Computed values

aqueous-phase attack of the HF₂⁻ ion that cleaves the Si–N bond of SiF₃-NH₂ (a cluster representing silicon nitride), microsolvated by 3 extra waters, 1 mol/L etchant, associative route
functional: ωB97M-V/SMD//B3LYP-D4
remark: this method missed its lab check
electronic complexation energy (reactant complex minus separated reactants): -29.1 kJ mol⁻¹
electronic energy of adduct IM1 with respect to the separated reactants: -89.6 kJ mol⁻¹
electronic energy of the second transition state (2 hydrogen transfers) with respect to the isolated reactants: -72.7 kJ mol⁻¹
electronic energy of the second reaction intermediate (adduct) measured from the reactants at infinite separation: -110.7 kJ mol⁻¹
electronic energy of the third transition state (formation of the Si–O bond) with respect to the isolated reactants: -105.9 kJ mol⁻¹
relative electronic energy of intermediate 3 (adduct, separated reactants as zero): -156.1 kJ mol⁻¹

aqueous cleavage of the Hf-O bond of Hf(OH)3-OY(OH)2(H2O) (a cluster model of doped or mixed HfO2) by HCl, 1 M pre-complexed etchant, +3 explicit H2O, new metal-ligand bond forms first
functional: ωB97M-V/SMD//B3LYP-D4
remark: this method missed its lab check; includes the metal's uptake of water; the metal may hold too few waters; forms with a further bridge, which can be much lower, were left out
electronic complexation energy (reactant complex minus separated reactants): -226.7 kJ mol⁻¹
electronic energy of the first saddle point (Hf–Cl bond formation) measured from the separated reactants: -216.2 kJ mol⁻¹
relative electronic energy of the intermediate with the bond uncleaved and a new ligand other than water at the metal center (separated reactants = 0): -235.0 kJ mol⁻¹
ΔE(TS2, Hf–O cleavage) relative to separated reactants: -160.9 kJ mol⁻¹
product complex (PC) electronic energy relative to infinitely separated reactants: -166.0 kJ mol⁻¹

Si-N bond-breaking reaction in wet etching of silicon nitride by aqueous F⁻ (cluster model Si(OH)₃-N(SiH₃)₂), microsolvated by 3 extra waters, 1 mol/L etchant, associative route
functional: ωB97M-V/SMD//B3LYP-D4
remark: this method missed its lab check
electronic complexation energy (reactant complex minus separated reactants): -62.7 kJ mol⁻¹
electronic energy of the first saddle point (Si–F bond formation) measured from the separated reactants: -43.7 kJ mol⁻¹
electronic energy of adduct IM1 with respect to the separated reactants: -60.7 kJ mol⁻¹
electronic energy ΔE of the second TS (transfer of H) measured from the separated reactants: 2.4 kJ mol⁻¹
electronic energy of the second reaction intermediate (adduct) measured from the reactants at infinite separation: -5.5 kJ mol⁻¹
third-transition-state electronic energy ΔE measured from the isolated reactants (Si–N bond scission accompanied by H transfer): -2.9 kJ mol⁻¹

Si-Si bond oxidation by HOCl in water (silicon cluster model SiH(SiH₃)₂-SiH₃), etchant conc. 1 M, single-step oxidation, 3 added explicit H₂O
functional: ωB97M-V/SMD//B3LYP-D4
remark: this method missed its lab check
electronic complexation energy (reactant complex minus separated reactants): -25.0 kJ mol⁻¹
electronic energy of the transition state relative to the separated reactants (2 Si-O bonds form, Si-Si breaks and O-Cl breaks): 49.7 kJ/mol
product complex (PC) electronic energy relative to infinitely separated reactants: -445.0 kJ mol⁻¹